compound  case  theory  remark  result
elementary step CC(O)CO* + * → CC(C)O* + O* on Ir(100)  -  harmonic transition-state theory on optB88-vdW//rev-vdW-DF2  the same calculation in rev-vdW-DF2 missed its lab check on barriers  log10 of the forward rate coefficient in s⁻¹ at 200 °C -0.6; log10 of the forward rate coefficient in s⁻¹ at 300 °C 1.6; log10 of the forward rate coefficient in s⁻¹ at 400 °C 3.1; log10 of the reverse rate constant in s⁻¹ at 300 °C, per site at unit coverages 5.4
reaction Ru(cymene)(chd)* → Ru(cymene)* + chd* on Ru(0001) precovered with 5.7 NH per nm²  1.59 nm² cell, chd: 1,3-cyclohexadiene, cymene: p-cymene  harmonic transition-state theory on rev-vdW-DF2  this method missed its lab check on clean surfaces' barriers; the barrier may be too high, as the path starts above the reactants' lowest state; may be too fast, as any rise to the separated fragments isn't counted  log10 of the forward rate coefficient in s⁻¹ at 200 °C -11.8; log10 of the forward rate coefficient in s⁻¹ at 300 °C -7.6; log10 of the forward rate coefficient in s⁻¹ at 400 °C -4.6; log10 of the unblocked reaction probability per gas-surface encounter at 300 °C (no blocking by the layer) -16.1